Calculated properties

Formula & Symmetry & System & observed & Functional & Calculated energy band gap [eV] \\
\hline
Fe3AlSi & Pm-3m & - & - & LAK & 0.00 \\
CdHgTe2 & Pmc21 & +3.6% uniaxial strain along [100], other dimensions held & - & PBEsol & 0.00 \\
tetragonal HfO2 & - & -3% biaxial (001) strain at constant perpendicular cell length & unstrained HfO2 (monoclinic, P21/c): band gap = 5.8 eV & PW91 & 4.75 \\
tetragonal ordered W0.75Mo0.25O3 & P4mm & - & - & HSE06@PBE & 1.81 \\
hexagonal ordered Si0.5Sn0.5 & P63mc & - & - & HSEsol & 0.70 \\
orthorhombic Ga6NP5 & C222 & biaxial ε∥ = +2.4%, (001) plane & - & HSE06@PBE & 1.27 \\
trigonal Ti3Mo2Cu5 & P3m1 & pressure: 5 GPa & - & r2SCAN & 0.00 \\
triclinic ordered Hf0.5Zr0.5SSe & P1 & P1 atomic arrangement with 50% mixed pairs & - & HSE06@PBE & 2.75 \\
orthorhombic Mg2Cd3ZnTe6 & C222 & uniaxial [100] strain of +1%, laterally clamped & - & revPBE & 1.34 \\
hexagonal WMo2C3 & P-6m2 & ε_[1-100] = +1%, uniaxial & - & r2SCAN & 0.00 \\
monoclinic SnPt2MoS8 & Cm & - & - & LDA & 0.00 \\
rhombohedral Mg2HfGeO6 & R3 & fixed Mg2TiGeO6 cell & - & r2SCAN0 & 7.71 \\